Simulation summary

Ti3Co4Cu (R-3m, #166) by rMS-RPBEl → N(E) within ~0.2 eV of E_F 0.774 states/eV per atom
YTiPt6 (P4/mmm, #123) by AM05 → N(E) within ~0.2 eV of E_F 0.497 states/eV per atom